{"compound": "amorphous InGaZnO4", "system": "Zn atom (bonded to 5 O; 3.63 Å from the defect) at interstitial H (charge +1; as a hydroxyl; nearest metals Zn at 2.4 Å, Zn at 2.5 Å, Zn at 2.6 Å, In at 2.7 Å and Zn at 2.9 Å)", "method": "LAK on r²SCAN geometries", "remark": "such values missed their lab check; a learned potential made the glass; includes a lasting rearrangement of the glass", "quadrupole coupling C_Q of ⁶⁷Zn [MHz]": -9.9}